Simulation summary

| Crystal | Space group | Method | Result |
|---|---|---|---|
| PbSi | P3m1 | PBEsol | density of states within about 0.2 eV of the Fermi level 0.384 states/eV per atom |
| orthorhombic TiMo2 | #69 | PBE | density of states within about 0.2 eV of the Fermi level 1.045 states/eV per atom; mean Fermi velocity 4.511 10⁵ m/s |